Calculated properties

lithium cobalt phosphate in Cc, no. 9 by derived from displacements and Berry phases for the dielectric response (r2SCAN+U) -> mean frequency of the polar vibrations 294 cm⁻¹
BaAg(SO4)2 in C2/m by derived from displacements and Berry phases for the dielectric response (r2SCAN) -> mean frequency of the polar vibrations 79 cm⁻¹